HSE06 predicts that neutral V_Cu (next to 8 Cu, 2 Pd and 2 Pt) in PtPdCu6 (P4/mmm) (32-site supercell, all Δμ = 0 relative to the elemental phases) (remark: doubtful: it includes the strain energy of another functional's geometry) has a formation energy of 1.3 eV.
r²SCAN+D3(BJ) gives neutral Se_S (site 4 of 6) in Ti2Sn3S6Se4 (P3m1) (supercell of 45 atoms) a mean outward shift of the defect site's first shell of neighbours of 0.040 Å and a largest shift of a host atom of 0.047 Å.
r²SCAN+rVV10 gives a neutral Pb-on-Sn antisite in Sr2PbSnO6 (P21/c) (40-atom cell) a calculated widest gap near the Fermi level of 1.488 eV and a calculated gap between filled and empty levels of 1.488 eV.
LDA gives SrZnSb2 (I4/mmm) (remark: doubtful: it includes the strain energy of another functional's geometry) a formation energy of -0.6 eV/atom.
r²SCAN gives Sn substituting for Nb (site 3 of 7) in Ti3Nb13 (Amm2) (1 in 26) a substitution energy of -0.8 eV.
HSEsol predicts that LiMoOsAl(110) surface (F-43m) (d_slab = 10.6 Å) has a calculated band gap of 0.0 eV.
OFR2 gives Ag7HgAl4 (P1) (closely spaced dopants) (remark: doubtful: it includes the strain energy of another functional's geometry) an interaction energy of the pair (negative for attraction) of 0.123 eV.
PBEsol predicts that Sb_Se in MgZn2SSe2 (I-4m2) (1 in every 10 substituted) has a net spin moment of the cell of 1 μB and a largest spin moment on one atom of 0.261 μB.
optB88-vdW predicts that Sb_As in KNa2AsI6 (R3) (1 in every 4 substituted) has a calculated widest gap near the Fermi level of 2.444 eV and a calculated gap between filled and empty levels of 2.444 eV.
PET-OMat-S (machine-learned potential) gives Rb2ReBr6(111) surface (Fm-3m) (d_slab = 12.1 Å) (remark: not the ground state) a surface energy of 0.0 J/m2.
r²SCAN gives a (11-20)-oriented slab of CsReCl6 (around 14 Å in thickness, indices relative to the ordered structure's axes, outermost Cl exchanged for F) a largest spin moment on one atom of 1.443 μB.
MACE-MPA-0 (machine-learned potential) gives Be_Ir in NbIr (P4/mmm) (1 in every 16 substituted) a substitution energy of 1.2 eV.
BEEF-vdW gives NaMg2InSe4(100) surface (I-42m) (d_slab = 12.5 Å) an ionization potential of 5.7 eV.
r²SCAN gives Cl_O in Cs3IrO4 (I4/mmm) (1 in every 16 substituted) a substitution energy of -0.2 eV.
r²SCAN+SOC gives Te_S (next to 2 La and 4 Y) in La3Y5S8 (R-3m) (1 in every 16 substituted) a density of states within about 0.4 eV of the Fermi level of 0.462 states/eV per atom.
r²SCAN predicts that the (100) surface of CaRh2Al2 (P4/nmm) (6.4 Å film) has a surface energy of 1.5 J/m2.
r²SCAN+rVV10 predicts that K4MnBr6 (R-3c) has a largest spin moment on one atom of 4.633 μB.
r²SCAN predicts that TiNi2Al (Fm-3m) has a reflectance at 589 nm of 47.20 %, a refractive index at 589 nm of 3.982, an extinction coefficient at 589 nm of 2.313, a refractive index at 193 nm of 1.465 and an extinction coefficient at 193 nm of 1.962.
PBEsol gives Ca_Mg (next to 1 Al, 4 Cu and 8 Mg) in Mg2CuAl (P4mm) (1 in every 16 substituted) a density of states within about 0.4 eV of the Fermi level of 0.359 states/eV per atom.
HSEsol predicts that TiTa8(100) surface (I4/mmm) (d_slab = 19.6 Å) (remark: doubtful: it includes the strain energy of another functional's geometry) has a surface energy of 2.8 J/m2.
AM05 gives CaIrSn (P31m) a density of states within about 0.4 eV of the Fermi level of 0.495 states/eV per atom.
HISS gives In5P2AsSb2(100) surface (Imm2) (d_slab = 4.4 Å) a calculated smallest direct gap of 2.230 eV.
r²SCAN predicts that the (11-20) surface of MgHf2C (R-3m) (9.8 Å film) has a mean distance to the nearest neighbour of 2.429 Å, a distance between the film's outermost nuclei of 8.095 Å and a shortest distance between two atoms of 2.097 Å.
rVV10 gives neutral V_Y in Y2CI2 (P-3m1) (45-site supercell, all Δμ = 0 relative to the elemental phases) (remark: doubtful) a formation energy of 5.9 eV.
r²SCAN predicts that Sn substituting for Zr in ZrGeO4 (C2/c) (1 in 4) has a lattice constant a of 6.877 Å, a lattice constant b of 10.63 Å, a lattice constant c of 4.862 Å, a mean distance from the doped site to its 8 nearest neighbours of 2.202 Å and a change in volume per atom of -0.237 %.
PBEsol gives WFe5Al4 (P4/mmm) (remark: without LO-TO splitting) a highest zone-center phonon of 358 cm-1.
optB86b-vdW+U+SOC predicts that PrAgSb2 (P4/nmm) has a magnetic moment of 0.5 μB/atom.
r²SCAN+SOC gives Ta2Nb4C3N3 (P-3m1) a density of states within about 0.4 eV of the Fermi level of 0.302 states/eV per atom.
SOGGA11 predicts that Y_Nb in A15 Nb3Au (1 in every 24 substituted) (remark: doubtful: it includes the strain energy of another functional's geometry) has a substitution energy of 0.4 eV.
HSE03+SOC gives the (100) surface of YZrBi (I4/mmm) (8.5 Å film) a work function of 3.6 eV.
r²SCAN+D3(BJ) predicts that a two-dimensional crystal of Sn2PtS6 (C2/m) (number of layers: 2) has an electron affinity of 4.9 eV.
HSE06 gives Pd2Au3Sn2(010) surface (C2/m) (d_slab = 8.7 Å) a calculated band gap of 0.0 eV.